Simulation summary

Task: estimate the r2SCAN result for a neutral Bi-on-Ir antisite in Ir2BiO6 (P-31m) (27-atom cell) (remark: not the ground state).
Answer: average DOS within approximately ±0.4 eV of the Fermi level 0.445 states/eV per atom, spin polarisation in the vicinity of the Fermi level -29.88 %, net spin magnetisation per cell 4.997 μB and largest local magnetic moment (spin contribution) 0.548 μB